Calculated properties

Within HSE, BiOS (space group I4/mmm, tetragonal) is found to have a calculated lowest direct bandgap of 1.75 eV.
Al3FeNbSc (space group R3m, rhombohedral) was studied in r²SCAN, where its K_0 equals 120 GPa.